Simulation summary

Co(0001) (clean surface), C atom (bonded to 3 H and C; one of 2 alike) of intact adsorbed acetylacetone (enol), adsorption density 1.19 nm⁻² | RPBE ΔSCF on r2SCAN+rVV10 geometries (remark: not checked against measurements) | core-level C 1s binding-energy shift (relative to C bonded to 3 H and C in gaseous Hacac, a mean over 2 such atoms, after adding the adsorbate-free surface's work function): -1.59 eV
SiCl4 on MnP-type RhSi(011) (axes b < a < c), Si termination, precovered with 10.1 F per nm², slab area 1.58 × 10⁻¹⁴ cm² per cell | optB88-vdW//rev-vdW-DF2 (remark: the same calculation in rev-vdW-DF2 missed its lab check on clean surfaces; the surface itself rearranges; the layer rearranges into a lower form than its reference; the layer has a lower arrangement that the search missed; may include a further rebuilding of the surface) | surface binding energy of the adsorbate, Eb (negative if bound): -0.64 eV | shift in adsorption energy vs. the clean surface (positive if weaker): -0.08 eV
the reaction NiCl2* + H* → NiCl* + HCl* on Ni-terminated δ-Ni2Si(100) (axes b < a < c) precovered with 11.5 H per nm², 1.05 nm² cell | harmonic transition-state theory on r2SCAN+rVV10//rev-vdW-DF2 (remark: the same calculation in rev-vdW-DF2 missed its lab check on clean surfaces' barriers; an adsorbed state may be short-lived; the layer rearranges into a higher form than its reference, and a lower one may exist; the path's real top is probably higher; only an estimate, as no saddle converged) | lg(k_rev/s⁻¹) at 300 °C, site-normalised, unit coverages: 5.5
a-In–Ga–Zn–O with cation ratio In:Ga:Zn = 10:1:1, O atom (neighbours In at 2.13 Å (which has 5 O), In at 2.14 Å (5 O), In at 2.29 Å (5 O), In at 2.29 Å (5 O); 2.79 Å from the defect) at an O vacancy (charge +2; the missing O was bonded to 3 In and 1 Zn; nearest metals In at 2.0 Å, Zn at 2.2 Å, In at 2.2 Å, In at 2.9 Å and Zn at 3.1 Å) | DFT (r2SCAN) (remark: such values missed their lab check; a learned potential made the glass; includes a lasting rearrangement of the glass) | ¹⁷O quadrupole coupling C_Q (eQV_zz/h): 2.39 MHz | quadrupolar asymmetry parameter ηQ: 0.39
monoclinic ZrO2 [P2_1/c, no. 14], Ga incorporated on the Zr sublattice (Ga(Zr)), charge 0, spin 1/2, about C1 symmetry, nucleus: Zr with 7 O at 2.03 to 2.28 Å, 2.28 Å from the atom with the most spin | r2SCAN on HSE06 geometries (remark: a lower, rearranged state exists; the isotropic part is numerically unsure by about 3 MHz; the isotropic part lacks core polarization; in a test radical the isotropic part was over 25% off the all-electron value) | isotropic ⁹¹Zr HFCC: 9.18 MHz
a 6-atom Nb cluster on hydroxylated α-Al2O3(0001), with 15.3 bridging OH per nm², unreacted with the surface | DFT (PBEsol) (remark: the same calculation in r2SCAN+rVV10 missed its lab check; may include a change of the surface itself; rests on an intact structure that is metastable against reacting with the surface; the flat form isn't level) | heaped or upright minus flat-lying energy difference: -2.29 eV
gas-phase dissociative electron attachment e⁻ + InMe3(C2H4) → InMe2(C2H4)⁻ (as loosely held pieces) + CH3 | B2GP-PLYP-D3(BJ)//ωB97X-D3(BJ) (remark: not checked against measurements) | minimum energy thermochemically required for the reaction at 0 K: 1.59 eV
a-In–Ga–Zn–O with cation ratio In:Ga:Zn = 5:1:6, In atom (bonded to 6 O; 3.04 Å from the defect) at interstitial H (charge -1; as a hydroxyl; nearest metals Zn at 2.3 Å, In at 2.5 Å, Ga at 2.8 Å, In at 3.0 Å and Zn at 3.2 Å) | DFT (r2SCAN) (remark: such values missed their lab check, which had only other elements; a learned potential made the glass; it may ionize in a larger cell; metals trap two of the electrons, and in HSE06 such forms are almost never as stable as charge +1; includes a lasting rearrangement of the glass) | ¹¹⁵In nuclear quadrupole coupling constant (C_Q): 100 MHz | quadrupolar asymmetry parameter ηQ: 0.47
first intermediate in the aqueous cleavage of the Zr-N bond of ZrF3-NH2 (a cluster model of the oxidised surface of a nitride of Zr) by H2O2 (keeping its O-O bond), 3 further explicit waters, etchant at 1 mol/L, a path on which the metal first binds the new group; at this point: with the bond whole and a new group other than water on the metal | ωB97M-V/SMD//B3LYP-D4 | Wiberg bond index of the Zr–N bond to the leaving group: 0.34 | IAO partial charge of the central Zr: 1.81 e | net atomic charge of the leaving N from IAO population analysis: -0.81 e
HfF4 (-111) surface, top Hf atom (originally bonded to 6 F) carrying 2 Cl (the surface has 2 F fewer), periodic surface cell, 1.78 nm² in area | r2SCAN+rVV10 | Bader charge of the Hf atom: 2.72 e | overall QTAIM (Bader) charge of the ligands: -1.19 e | outward shift of the Hf atom: 0.00 angstrom | shortest Hf–surface bond length: 2.06 angstrom | remaining surface coordination of the Hf atom, ligands excluded: 4
GaN, Ta in an interstitial position (Ta(i)), spin magnetic moments of 0 and 1 μB in charge states +3 and +2, respectively | DD-r2SCAN + one-dimensional multiphonon theory with HSE06 coupling (remark: the same atoms are lower as another defect; from an extrapolated curve; other routes probably dominate; depends on where the coupling is taken; such values missed their lab check badly, and real capture can be far faster) | direct multiphonon electron capture cross-section at 300 K, charge state +3: 1.8e-18 cm²
gaseous CuCp(PMe3), name: (cyclopentadienyl)(trimethylphosphine)copper | binary-encounter-Bethe (BEB) theory on G0W0 levels//ωB97X-D3(BJ) (remark: not checked against measurements) | total ionisation cross section σ_ion for 50 eV electrons: 27.6 Å² | total ionisation cross section σ_ion for 70 eV electrons: 29.4 Å² | total ionisation cross section σ_ion for 100 eV electrons: 29.0 Å² | total ionisation cross section σ_ion for 200 eV electrons: 23.8 Å² | total ionisation cross section σ_ion for 500 eV electrons: 14.6 Å² | total ionisation cross section σ_ion for 1000 eV electrons: 9.04 Å²
MFM capacitor at V = 0 (film: Pca21 ZrO2 (001), both electrodes: TiN (111) with Ti termination), 8 cation planes thick, rock-salt TiN strained to fit the film, abrupt single-domain model, polarization counted from cubic fluorite, with 1/2 O added and 1/2 H added for each outermost cation at its top interface, polarized toward the top interface | LDA on r2SCAN+rVV10 geometries (remark: not checked against measurements) | E⊥ in the film (normal to the film plane, negative if opposing P): -0.7 MV/cm
Si(001)-2×1 with the top layer replaced by Ge, clean elsewhere, band of the Si-H stretch of SiH bonded to two Ge and Si (one mode per cell) at the reacting site after the step SiH2* → SiH* + H* (bridging neighbouring atoms of two dimers in one row (Ge and Ge)), computational cell 2.4 nm² in area | r2SCAN+rVV10 (remark: the product may have lower forms) | d_avg of the bonds involved in the stretching mode: 1.507 angstrom | longitudinal interatomic force constant (Cartesian IFC) of the bond: 15.1 eV/Å²
trigonal NbLiO3, Ar in an interstitial position (Ar(i)) | r2SCAN with HSE06 band edges (remark: the carriers may be the host's own; a lower state may be missing; a charge may not be stable; the host's gap is unsure; the carriers probably lie mostly on the host's atoms; the guest may have taken a host atom's site) | ε(4+/3+) − Ev: 1.33 eV | Ec − ε(4+/3+): 3.70 eV | ε(3+/2+) − Ev: 1.53 eV | Ec − ε(3+/2+): 3.50 eV
loss of one H atom from adsorbed CH3CH2I to the Ru(0001) surface, leaving CH2CH2I* and H*, at a CH2CHCH2 precoverage of 2.9 per nm², slab area 1.02 × 10⁻¹⁴ cm² per cell | RPBE//rev-vdW-DF2 (remark: an adsorbed state may be short-lived) | activation barrier for the back reaction starting from separately adsorbed products: 0.32 eV
polar orthorhombic (Pca21) HfO2 with La on 6.25% of the cation sites and compensating vacancies on 1.56% of the O sites, with the dopants filling adjacent cation planes in turn, normal to the polar phase's b axis, stress-free, Hf30La2O63 cell, uniform polarization reversal with oxygen crossing the cation planes, through Pbcm | DFT-LDA (remark: the same calculation in r2SCAN+rVV10 missed its lab check; real films switch at far lower fields) | intrinsic coercive field from the maximum slope of the switching path, forward: 20.3 MV/cm | theoretical intrinsic coercivity from the steepest slope of the polarization-reversal path, backward: 18.8 MV/cm
GaAs (110) surface, bare before adsorption, with 3.0 × 10¹⁴ F atoms/cm² adsorbed, periodic surface cell, 1.35 nm² in area | r2SCAN+rVV10 (remark: a rebuilt layer, which a real surface needn't reach) | mean Bader charge of lifted surface Ga bonded to 2 F from the added atoms, before modification: 0.68 e | mean Bader charge after the modification, lifted surface Ga bonded to 2 F of the added atoms: 1.36 e | mean intact Ga–As back-bond length prior to modification for a raised surface Ga atom that binds 2 added F: 2.417 angstrom | average length of the intact Ga–As back bonds after surface modification (lifted surface Ga bonded to 2 added F): 2.476 angstrom
V_O + F near the interface of m-HfO2(001) on amorphous SiO2, within non-crystalline SiO2, 2.0 Å from interface no. 1 | DFT (r2SCAN) (remark: one site in one model; a metastable level in HSE06; the passivant doesn't stay bonded at the defect; the same calculation in HSE06 missed its lab check) | Fermi level above the monoclinic HfO2 VBM at which charge states 0 and -1 have equal formation energy: 3.25 eV
reaction MoCp2Cl2* → MoCp2Cl* + Cl* on Mo(110) precovered with 11.4 O per nm², slab area 1.75 × 10⁻¹⁴ cm² per cell | r2SCAN+rVV10//rev-vdW-DF2 (remark: the same calculation in rev-vdW-DF2 missed its lab check on clean surfaces' barriers; the layer has a lower arrangement that the search missed; the barrier may be far too high, as the path may not begin at the reactant's lowest pose; the layer rearranges into a higher form than its reference, and a lower one may exist; any barrier to entering the layer is left out; no saddle was found on the path) | Ea,app along the proposed path (gas-phase reactant as reference): -2.51 eV
zinc blende Al0.75Sc0.25N with Zn on 4.17% of the cation sites and Zr on 4.17% of the cation sites, stress-free, one quasi-random Al32Sc12Zr2Zn2N48 cell | DFT (PBEsol) (remark: not checked against measurements) | relative energy with respect to the wurtzite phase: 101.2 meV per formula unit
amorphous gallium zinc oxide with an atomic Ga:Zn ratio of 2:1, O atom (bonded to 2 Ga and 1 Zn; 2.85 Å from the defect) at an O vacancy (charge 0; the missing O was bonded to 2 Ga and 1 Zn; nearest metals Ga at 1.4 Å, Ga at 1.6 Å, Zn at 2.4 Å, Ga at 3.1 Å and Ga at 3.3 Å) | HSE06 on r2SCAN geometries (remark: such values missed their lab check; a learned potential made the glass) | ¹⁷O quadrupole coupling C_Q (eQV_zz/h): 5.45 MHz
the reaction CH3OH* → CH3* + OH* on Rh(211) precovered with 1.7 (MeCp) per nm², 1.78 nm² cell | rev-vdW-DF2 (remark: this method missed its lab check on clean surfaces' barriers; the layer has a lower arrangement that the search missed; a lower path, on which other bonds change too, may exist) | activation barrier relative to the adsorbed reactant: 1.58 eV | activation barrier for the back reaction starting from separately adsorbed products: 2.56 eV | transition-state level on the energy profile, with the gas-phase reactant as zero: 0.77 eV
Ni-doped Σ5 (001) twist grain boundary in fcc Cu, 1 solute atom per 0.64 nm² | DFT (PBEsol) (remark: only its sign in r2SCAN was checked against measurements) | ΔW_sep per solute atom (Rice-Wang), solute at the most stable site of either fracture surface, negative for embrittlement: -0.03 eV
MgO [Fm-3m], N on O's site next to Na on Mg's site, charge 0, spin 1, about C2v symmetry | PBEsol on HSE06 geometries | total spin population on the Mg atoms: 0.06 electrons | total spin population on the N atoms: 1.36 electrons | total spin population on the Na atoms: 0.02 electrons | total spin population on the O atoms: 0.56 electrons
a parallel bilayer of GaSe-type InTe in AbbA BccB stacking, sites lettered from the bottom, anions in capitals | optB86b-vdW (remark: not checked against measurements; sensitive to the choice of valence shells) | interlayer spacing d (between the facing atomic planes): 3.223 angstrom
Ru on W's site beside an adatom of H in free-standing monolayer 2H-WS2 | hybrid DFT (HSE06) (remark: not checked against measurements) | binding energy (neutral pair from neutral constituents, positive = bound): 1.73 eV
C2H5(a) → C2H4(a) + H(a) on the Al-terminated (100) face of NiAl | r2SCAN+rVV10//rev-vdW-DF2 (remark: not checked against measurements) | reaction energy E_rxn, non-interacting separate adsorbates: -0.39 eV
amorphous indium zinc oxide with an atomic In:Zn ratio of 1:5, O atom (bonded to 4 Zn; 2.98 Å from the defect) (the lower in coupling of 2 such) at interstitial H (charge -1; as a hydroxyl; nearest metals Zn at 2.3 Å, Zn at 2.5 Å, Zn at 2.5 Å, Zn at 2.5 Å and In at 2.8 Å) | HSE06 on r2SCAN geometries (remark: such values missed their lab check; a learned potential made the glass; it may ionize in a larger cell; metals trap two of the electrons, and in HSE06 such forms are almost never as stable as charge +1; includes a lasting rearrangement of the glass) | ¹⁷O quadrupole coupling C_Q (eQV_zz/h): -2.90 MHz
wurtzite ZnO [P63mc], Ag on Zn's site next to Na on Zn's site, in its lowest form at each charge | DD-r2SCAN (remark: the pair may not be bound; not checked against measurements) | lowest eigenvalue of the elastic dipole tensor in charge state -2, with the Fermi level at the VBM (positive for lattice expansion): 9.9 eV | P2 (principal elastic dipole components ordered P1 ≤ P2 ≤ P3, positive = expansive), q = -2, EF = E_VBM: 12.0 eV | elastic dipole tensor, max. principal value (q = -2, EF at VBM, > 0 for expansion): 12.2 eV
pristine CoSi2(111) terminated by a complete Si–Co–Si triple layer, surface Si atom (bonded to 3 Co and 3 Si, and to B of the adsorbate; level with the adsorbate-free surface's top heavy atom) beside intact adsorbed BH3, adsorption density 0.91 nm⁻² | PBEsol ΔSCF on r2SCAN+rVV10 geometries (remark: its lab check passed, but had no case like this) | Si 2p3/2 binding energy (referenced to the Fermi level, calibrated to one measured line): 98.81 eV | Si 2p3/2 chemical shift referenced to the substrate's own Si 2p3/2 line: -0.76 eV
Cl loss from AlCl3* to give AlCl2* and Cl* on the Al-terminated (110) facet of Al3Ta already carrying 5.7 I adatoms per nm², slab area 1.4 × 10⁻¹⁴ cm² per cell | harmonic transition-state theory on r2SCAN+rVV10//rev-vdW-DF2 (remark: the same calculation in rev-vdW-DF2 missed its lab check on clean surfaces' barriers; may be too fast, as any rise to the separated fragments isn't counted) | log10(k1/s⁻¹), forward step, T = 200 °C: 5.9 | log10(k1/s⁻¹), forward step, T = 300 °C: 7.0 | log10(k1/s⁻¹), forward step, T = 400 °C: 7.8